DFT results

| Compound | Space group | Method | Result | experimental value |
|---|---|---|---|---|
| Li7Fe2N3 | P6/mmm | r2SCAN meta-GGA | calculated density 2.57 g/cc; energy relative to competing phases 47 meV atom⁻¹; cohesive energy of the solid 3.28 eV per atom; Fermi-level density of states 0.04 per eV per atom | - |
| Tc$_4$CoCa$_3$O$_{12}$ | No. 6 | r²SCAN+U | calculated density 5.61 g/cc; energy relative to competing phases 26 meV atom⁻¹ | - |
| TiSi$_2$S$_4$Br$_3$ | No. 74 | r2SCAN meta-GGA | calculated density 2.67 g/cc; energy relative to competing phases 28 meV atom⁻¹; cohesive energy of the solid 4.00 eV per atom; Fermi-level density of states 0.11 per eV per atom | - |
| Pt$_4$Pd$_3$Rh | No. 139 | DFT (PBE) | calculated density 16.36 g/cc; cohesive energy of the solid 4.89 eV per atom; Fermi-level density of states 2.04 per eV per atom | - |
| BiRb$_2$Cs | No. 225 | r²SCAN+rVV10 | calculated density 4.75 g/cc; cohesive energy of the solid 1.77 eV per atom | - |
| Ca2CrWO6 | P21/c | r²SCAN+U+rVV10 | calculated density 6.08 g/cc | - |
| BiTl$_2$NaF$_6$ | No. 148 | r²SCAN+rVV10 | calculated density 7.20 g/cc; cohesive energy of the solid 3.77 eV per atom | - |
| In$_3$Mg$_5$Tm | No. 38 | r2SCAN meta-GGA | calculated density 5.02 g/cc; energy relative to competing phases 38 meV atom⁻¹; Fermi-level density of states 0.36 per eV per atom | - |
| NiRb$_2$As$_2$ | No. 87 | r2SCAN meta-GGA | calculated density 3.75 g/cc; cohesive energy of the solid 2.78 eV per atom | - |
| Zn$_2$Ba$_3$As$_4$ | No. 12 | DFT (PBE) | calculated density 5.45 g/cc; energy relative to competing phases -1 meV atom⁻¹; cohesive energy of the solid 3.07 eV per atom; Fermi-level density of states 0.09 per eV per atom | - |
| TlS | Cmce | r²SCAN+rVV10 | calculated density 6.88 g/cc; cohesive energy of the solid 2.96 eV per atom | TlS (tetragonal, I4/mcm): density 7.62 g/cm³ |
| Tc$_4$ZrGd | No. 164 | r2SCAN meta-GGA | calculated density 9.99 g/cc; energy relative to competing phases 11 meV atom⁻¹; cohesive energy of the solid 6.00 eV per atom; Fermi-level density of states 1.06 per eV per atom | - |
| Be$_2$IrOs | No. 225 | DFT (PBE) | calculated density 15.13 g/cc; energy relative to competing phases 116 meV atom⁻¹; cohesive energy of the solid 6.06 eV per atom; Fermi-level density of states 0.71 per eV per atom | - |
| cubic ZrSrO$_3$ | No. 221 | r2SCAN meta-GGA | calculated density 5.28 g/cc; energy relative to competing phases 51 meV atom⁻¹; cohesive energy of the solid 6.74 eV per atom | density 5.48 g/cm³ (cubic, theoretical density) |
| MoNbN | No. 129 | r2SCAN meta-GGA | calculated density 9.05 g/cc; energy relative to competing phases -9 meV atom⁻¹; cohesive energy of the solid 6.51 eV per atom; Fermi-level density of states 0.27 per eV per atom | - |
| Ba$_8$SiAs$_4$Te$_4$ | No. 216 | r²SCAN+rVV10 | calculated density 4.94 g/cc; energy relative to competing phases 125 meV atom⁻¹; cohesive energy of the solid 4.16 eV per atom | - |
| Ba2LaTaO6 | P21/c | r2SCAN meta-GGA | calculated density 7.08 g/cc; energy relative to competing phases -31 meV atom⁻¹; cohesive energy of the solid 6.68 eV per atom | - |
| ThRb$_2$O$_3$ | No. 12 | DFT (PBE) | calculated density 6.01 g/cc; energy relative to competing phases -130 meV atom⁻¹; cohesive energy of the solid 5.38 eV per atom | ThRb2O3 (rhombohedral): density 6.2 g/cm³ (experimental density) |
| ScSr$_2$O$_3$Cl | No. 129 | r2SCAN meta-GGA | calculated density 4.29 g/cc; energy relative to competing phases -27 meV atom⁻¹; cohesive energy of the solid 5.82 eV per atom | - |
| half-Heusler SnInLi | - | r2SCAN meta-GGA | calculated density 5.26 g/cc; cohesive energy of the solid 2.71 eV per atom | - |
| Ge$_2$V$_3$O$_{10}$ | No. 136 | r²SCAN+U | calculated density 5.27 g/cc; energy relative to competing phases 1 meV atom⁻¹ | - |
| Au$_2$CdO$_2$ | No. 141 | r²SCAN+rVV10 | calculated density 11.18 g/cc; energy relative to competing phases 309 meV atom⁻¹; cohesive energy of the solid 3.27 eV per atom | - |
| Rh$_7$Li$_7$B$_4$ | No. 65 | r2SCAN meta-GGA | calculated density 6.08 g/cc; energy relative to competing phases 10 meV atom⁻¹; cohesive energy of the solid 4.54 eV per atom; Fermi-level density of states 0.31 per eV per atom | - |
| Hg$_2$I$_3$Br | No. 160 | r2SCAN meta-GGA | calculated density 4.35 g/cc; energy relative to competing phases 30 meV atom⁻¹; cohesive energy of the solid 1.39 eV per atom | - |